Simulation summary

[r2SCAN+rVV10] antiparallel bilayer of GaS on H-MoTe2 sliding from AbA BaaB to AbA CbbC stacking, stacking notation starts at the bottom, capitals mark anions, common in-plane lattice imposed on the layers (remark: not checked against measurements): in-plane lattice parameter a = 3.557 Å, biaxial strain of the H-MoTe2 layer = 0.59 %, biaxial lattice strain on GaS = -0.54 %, electrostatic potential step change (top − bottom, in vacuum) = 13.0 mV, switchable 2D polarization (half the absolute change in out-of-plane dipole moment per unit area) = 0.058 pC/m, interlayer binding energy (in AbA BaaB stacking) = 17.85 meV/Å²
[GGA-PBEsol] ML α-In2Se3, biaxial strain of +4%, optimized from a polar starting geometry, lower metal four-coordinate and upper metal six-coordinate (remark: not checked against measurements): in-plane lattice parameter a = 4.185 Å, out-of-plane distance Δz between the two surface atomic planes = 6.53 Å, height of the middle anion above the metals' mean = 0.461 Å, out-of-plane 2D polarisation (positive upwards) = -10.23 pC/m, ΔV (vacuum above minus vacuum below) = -1.155 V, mean in-plane 2D stress (positive if tensile) = 3.23 N/m
[LDA] a 5-layer stack of MoS2 in AbA BcB AbA BaB CbC stacking, sites lettered from the bottom, anions in capitals (remark: not checked against measurements): lattice constant (fixed at the monolayer value) = 3.120 Å, electrostatic potential difference (vacuum above minus vacuum below) = 82.8 mV, out-of-plane 2D polarisation (positive upwards) = 0.733 pC/m
[rev-vdW-DF2] 5-layer stack of BN in Ab Bc Ca Bc Cb stacking, site order: bottom to top, uppercase = anion (remark: not checked against measurements): lattice constant (fixed at the monolayer value) = 2.509 Å, binding energy per pair of adjacent layers = 21.28 meV/Å², electrostatic potential difference (vacuum above minus vacuum below) = 137.0 mV, out-of-plane 2D polarisation (positive upwards) = 1.213 pC/m
[r2SCAN+rVV10] R-type 2L-WS2 in a sliding-induced stacking transition from AbA BcB to AbA CaC, -2% equibiaxial strain, bottom-up stacking notation, uppercase anions (remark: not checked against measurements): unit-cell parameter frozen at the single-layer value for the imposed strain = 3.110 Å, electrostatic potential step change (top − bottom, in vacuum) = 93.8 mV, switchable 2D polarization (half the absolute change in out-of-plane dipole moment per unit area) = 0.415 pC/m, binding energy per area between adjacent layers = 22.15 meV/Å², sliding energy barrier = 12.68 meV per unit cell, activation energy per unit area for layer sliding = 1.514 meV/Å²
[optB86b-vdW] 4-layer stack of InSe in AbbA CaaC AbbA BaaB stacking, site order: bottom to top, uppercase = anion (remark: not checked against measurements): lattice constant (fixed at the monolayer value) = 4.022 Å, binding energy per pair of adjacent layers = 18.72 meV/Å², electrostatic potential difference (vacuum above minus vacuum below) = -1.0 mV, out-of-plane 2D polarisation (positive upwards) = -0.009 pC/m
[optB86b-vdW] 4L WSe2 in the AbA/CaC/AbA/BcB stacking sequence, site order: bottom to top, uppercase = anion (remark: not checked against measurements): lattice constant (fixed at the monolayer value) = 3.297 Å, binding energy per pair of adjacent layers = 24.79 meV/Å², electrostatic potential difference (vacuum above minus vacuum below) = -50.7 mV, out-of-plane 2D polarisation (positive upwards) = -0.449 pC/m
[optB86b-vdW] 8-layer stack of H-MoTe2 in AbA BcB CaC AbA BcB CaC AbA BcB stacking, site order: bottom to top, uppercase = anion (remark: not checked against measurements): lattice constant (fixed at the monolayer value) = 3.518 Å, binding energy per pair of adjacent layers = 24.98 meV/Å², electrostatic potential difference (vacuum above minus vacuum below) = -395.0 mV, out-of-plane 2D polarisation (positive upwards) = -3.497 pC/m
[optB86b-vdW] a stack of WS2, MoS2 and WS2 (bottom to top) in AbA BcB CaC stacking, sites lettered from the bottom, anions in capitals, strained to a common lattice (remark: not checked against measurements): in-plane lattice parameter a = 3.166 Å, binding energy per pair of adjacent layers = 25.13 meV/Å², electrostatic potential difference (vacuum above minus vacuum below) = -116.5 mV, out-of-plane 2D polarisation (positive upwards) = -1.032 pC/m
[r2SCAN+rVV10] AbA BcB AbA BcB AbA BcB polytype of 6-layer MoSe2, site order: bottom to top, uppercase = anion: lattice constant (fixed at the monolayer value) = 3.302 Å, electrostatic potential difference (vacuum above minus vacuum below) = -48.9 mV, out-of-plane 2D polarisation (positive upwards) = -0.433 pC/m
[rev-vdW-DF2] stack of α-In2Se3-type In2S3 (fourfold side up), α-In2Se3-type In2S3 (fourfold side down) and α-In2Se3-type In2S3 (fourfold side down) (bottom to top) in AcBbA BcCaB CaAbC stacking, site order: bottom to top, uppercase = anion (remark: not checked against measurements): lattice constant (fixed at the monolayer value) = 3.891 Å
[optB86b-vdW] stack of MoSe2, WSe2 and WSe2 (bottom to top) in AbA BcB CbC stacking, stacking notation starts at the bottom, capitals mark anions, common in-plane lattice imposed on the layers (remark: not checked against measurements): in-plane lattice parameter a = 3.295 Å, binding energy per pair of adjacent layers = 25.05 meV/Å², electrostatic potential difference (vacuum above minus vacuum below) = -11.1 mV, out-of-plane 2D polarisation (positive upwards) = -0.098 pC/m